Simulation summary

When an O atom (neighbours Ga at 1.85 Å (which has 5 O), Zn at 2.08 Å (4 O), In at 2.16 Å (6 O), In at 2.19 Å (6 O)) in amorphous InGaZnO₄ cooled from the melt at 3 K/ps (defect-free, quenched sample 4, 1 eV broadening, energy scale calibrated to ZnO's measured peak) is calculated with r2SCAN with half a core hole (remark: not checked against measurements; a learned potential made the glass), the O K-edge absorption cross section at the 1st of 3 peaks is 1.29 Mb, the X-ray absorption cross-section σ at the 2nd of 3 O K-edge peaks is 1.02 Mb and the O K-edge absorption cross section at the 3rd of 3 peaks is 0.58 Mb.